First-principles data

Q: What does r2SCAN give for BeO in P63/m (at 300 K)?
A: The lattice component of thermal conductivity (κ_l) is 83 W/(m·K), the κ_lat without phonon-isotope scattering is 84 W/(m·K), the phonon thermal conductivity κ_ph in grains of size 100 nm is 36 W/(m·K), the thermal diffusivity due to phonons is 31 mm²/s, the ρc_v is 2.69 MJ/(m³ K) and the anharmonic linewidth/frequency (heat-capacity-weighted, %) is 0.88.
In the lab, BeO (P63mc) shows a thermal conductivity of 270 W/(m K) (ceramic, 323 K, 99.5% BeO).

Task: estimate the r2SCAN result for K2CaSi2O5(CO3) in P6322.
Answer: maximum phonon wavenumber 1542 cm⁻¹, highest LO phonon frequency at Γ 1531 cm⁻¹, phonon band centre 472 cm⁻¹, Debye temperature from the first moment of the phonon density of states 906 K, max. phononic bandgap width 309 cm⁻¹ and vibrational zero-point energy 87.8 meV/atom

Q: What does HSE06 + SOC give for p-type carriers in Cd₂SnSiAs₄ in I-4, No. 82?
A: The thermopower at 600 K for a doping level of 1e+18 cm⁻³ is 580 μV/K, the thermopower at 600 K for a doping level of 1e+19 cm⁻³ is 385 μV/K, the thermopower at 600 K for a doping level of 1e+20 cm⁻³ is 209 μV/K and the thermopower at 600 K for a doping level of 1e+21 cm⁻³ is 85 μV/K.

Task: estimate the r²SCAN + SOC result for negative charge carriers (e⁻) in Sr₂NbO₃N in Cmcm, No. 63 (remark: The undoped crystal's own electrons and holes change the coefficient by 10 μV/K or more up to 10¹⁸ per cm³ at 900 K, and the second set's often at heavier doping and lower temperature too. Those values hang on the gap, and on giving electrons and holes the same relaxation time. r2SCAN usually makes a gap too narrow. HSE06 gives these bands a gap of 1.52 eV).
Answer: thermopower at 600 K for a doping level of 1e+18 cm⁻³ -538 μV/K, thermopower at 600 K for a doping level of 1e+19 cm⁻³ -340 μV/K and thermopower at 600 K for a doping level of 1e+20 cm⁻³ -145 μV/K